{"formula": "Ga3Nb3N8", "sg": "Pm", "case": "biaxial ε_∥ = -2%, (100) plane", "xc": "PBE", "longest Ga–X distance (X = first-shell neighbor) [Å]": 2.020, "out-of-plane strain ε_⊥ for the (100) orientation [%]": 1.910}
{"formula": "GaTaO4", "sg": "Cmc2_1", "case": "biaxial ε_∥ = +1%, (010) plane", "xc": "PBE", "longest Ga–X distance (X = first-shell neighbor) [Å]": 2.059, "out-of-plane strain ε_⊥ for the (010) orientation [%]": -0.952}
{"formula": "ScGa2AlO6", "sg": "Cm", "case": "-0.75% biaxial strain in the (100) plane", "xc": "PBE", "longest Ga–X distance (X = first-shell neighbor) [Å]": 2.001, "out-of-plane strain ε_⊥ for the (100) orientation [%]": 0.700}
{"formula": "Sc2GaN3", "sg": "Immm", "case": "at p = 20 GPa", "xc": "PBE", "longest Ga–X distance (X = first-shell neighbor) [Å]": 2.189, "relative change in volume ΔV/V_0 [%]": -8.156}
{"formula": "GaAlB2N4", "sg": "Amm2", "case": "+2% [100] uniaxial strain", "xc": "PBEsol", "longest Ga–X distance (X = first-shell neighbor) [Å]": 1.896, "mean ε_trans [%]": -0.334}
{"formula": "monoclinic InGaO3", "sg": "C2/m", "case": "-1.5% uniaxial strain along [010]", "xc": "PBEsol", "longest Ga–X distance (X = first-shell neighbor) [Å]": 1.874, "mean ε_trans [%]": 0.486}
{"formula": "Ga2Al2PSb3", "sg": "Pm", "case": "biaxial ε_∥ = +0.75%, (001) plane", "xc": "PBEsol", "longest Ga–X distance (X = first-shell neighbor) [Å]": 2.703, "out-of-plane strain ε_⊥ for the (001) orientation [%]": -0.473}
{"formula": "ScGaGeSiO7", "sg": "P1", "case": "-1% biaxial strain in the (001) plane", "xc": "r²SCAN", "longest Ga–X distance (X = first-shell neighbor) [Å]": 2.026, "out-of-plane strain ε_⊥ for the (001) orientation [%]": 0.820}
{"formula": "Ga2Al2SiO8", "sg": "Cm", "case": "+0.75% biaxial strain in the (001) plane", "xc": "r²SCAN", "longest Ga–X distance (X = first-shell neighbor) [Å]": 2.157, "out-of-plane strain ε_⊥ for the (001) orientation [%]": -0.461}
{"formula": "Rh5Ga2As", "sg": "Pbam", "case": "biaxial ε_∥ = +0.5%, (100) plane", "xc": "PBEsol", "longest Ga–X distance (X = first-shell neighbor) [Å]": 2.948, "out-of-plane strain ε_⊥ for the (100) orientation [%]": -0.614}
{"formula": "Ga5AlP3As3", "sg": "Pmm2", "case": "-2% [001] uniaxial strain", "xc": "PBEsol", "longest Ga–X distance (X = first-shell neighbor) [Å]": 2.431, "mean ε_trans [%]": 0.649}
{"formula": "Ga2PAs", "sg": "Pmn2_1", "case": "biaxial ε_∥ = +2%, (001) plane", "xc": "r²SCAN", "longest Ga–X distance (X = first-shell neighbor) [Å]": 2.470, "out-of-plane strain ε_⊥ for the (001) orientation [%]": -1.726}
{"formula": "In6Ga2Te3Se5", "sg": "Pm", "case": "biaxial ε_∥ = -2%, (001) plane", "xc": "r2SCAN+D3(BJ)", "longest Ga–X distance (X = first-shell neighbor) [Å]": 2.639, "out-of-plane strain ε_⊥ for the (001) orientation [%]": 1.388}
{"formula": "Ga2BP3", "sg": "Imm2", "case": "biaxial ε_∥ = +1.5%, (001) plane", "xc": "PBEsol", "longest Ga–X distance (X = first-shell neighbor) [Å]": 2.363, "out-of-plane strain ε_⊥ for the (001) orientation [%]": -1.116}
{"formula": "InGa3Al2N6", "sg": "Cm", "case": "biaxial ε_∥ = -3%, (010) plane", "xc": "PBEsol", "longest Ga–X distance (X = first-shell neighbor) [Å]": 1.955, "out-of-plane strain ε_⊥ for the (010) orientation [%]": 2.386}
{"formula": "Ga4NAs3", "sg": "Cmmm", "xc": "PBE", "longest Ga–X distance (X = first-shell neighbor) [Å]": 2.681}